{"formula": "rhombohedral BeZn3Te3S", "sg": "R3m", "xc": "HSE06 hybrid DFT", "formation energy [eV/atom]": -0.62}
{"formula": "tetragonal Mn3Co5Ni2", "sg": "P4/mmm", "xc": "optB88-vdW", "remark": "not the ground state; doubtful: it includes the strain energy of another functional's geometry", "formation energy [eV/atom]": 0.05}